formula  system  functional  remark  lattice constant along the metal-oxygen chain axis [Å]  lattice constant along the halogen-bridged axis [Å]  thickness between its outer atomic planes [Å]  metal dimerization (long minus short metal-metal distance across the halogen bridges) [Å]  in-plane 2D polarization [pC/m]  effective charge of a metal atom over its polar displacement [e]
single layer of NbOI$_2$-type NbOBr$_2$  +2% strain on the metal-oxygen chain axis, other lattice vector held, relaxed from a polar initial guess  DFT (PBEsol)  not checked against measurements  3.941  6.966  4.15  0.964  186  9.4